Compound & Symmetry & Case & Method & Largest Hf–ligand distance in the first coordination shell [angstrom] & Relative change in the (001) interplanar spacing [%] \\
\hline
hafnium dioxide & No. 29 & biaxially strained by +2% in the (001) plane & PBE & 2.373 & -0.969 \\